- orthorhombic Zn4CoZr in Pmma: PET-OMat-S (machine-learned potential) formation energy -0.19 eV per atom
- rhombohedral Cu2Ag2Co3 in R3m, Ni_Cu (site 2 of 2), 25% Ni doping: r2SCAN meta-GGA lattice constant a 2.632 Å, lattice constant c 45.31 Å, mean distance from the doped site to its 12 nearest neighbours 2.612 Å, change in volume per atom -0.627 %
- La2GaAl4Si in Amm2: HSE12s volume 21.5 Å³ per atom
- W in Pm-3n, Cd substituting for W (14-fold site), 1 in 32: DFT (PBEsol) density of states within about 0.4 eV of the Fermi level 0.475 states/eV per atom
- orthorhombic SnPd5 in Cmmm, (100) surface, slab thickness = 8.0 Å: DFT-LDA (remark: doubtful: it includes the strain energy of another functional's geometry) surface energy 1.80 J/m²
- tetragonal SnInCo in P4/mbm: r2SCAN+rVV10 formation energy 0.04 eV per atom
- trigonal SnPbMgSe3 in P3m1, (11-20) surface, slab thickness = 6.2 Å: HSEsol calculated band gap 0.91 eV
- tetragonal Pd6NbSc in P4/mmm, Nb_Sc⁰, supercell size: 32 atoms, reference: pure elements: AM05 (remark: doubtful: it includes the strain energy of another functional's geometry) formation energy 2.81 eV
- TiNb3C2P2 in P3m1, (11-20) surface, 6.5 Å film: HSE06 hybrid DFT work function 4.13 eV
- trigonal Ba3AsPS8 in P3m1: PBE0-1/3 onset of strong absorption (10 per μm) 5.309 eV, reflectance at 589 nm 13.19 %, refractive index at 589 nm 2.140, extinction coefficient at 589 nm 0.000, refractive index at 193 nm 2.903, extinction coefficient at 193 nm 0.838
- CdZn3S3Te in Cm, (010) surface, 4.0 Å film: HSE06 hybrid DFT ionization potential 6.63 eV
- Ti2IrSi2 in C2/m, (010) surface, 7.7 Å film: r2SCAN+SOC (remark: doubtful: it includes the strain energy of another functional's geometry) surface energy 2.39 J/m²